formula  system  functional  remark  shortest bond length Rh-Rh [Å]  longest bond length Rh-Rh [Å]  bond length Rh-Cl (to the adsorbate) [Å]
bare (111)-oriented rhodium surface  surface Rh atom (bonded to 9 Rh, and to Cl of the adsorbate; level with the adsorbate-free surface's top heavy atom; one of 6 alike) beside the adsorbed product of the step TiCl3* → TiCl2* + Cl* (earlier: TiCl4 dissociates at its bond to Cl), adsorbed at a surface density of 1.01 × 10¹⁴ per cm²  r2SCAN+rVV10  the product may have lower forms  2.62  2.73  2.44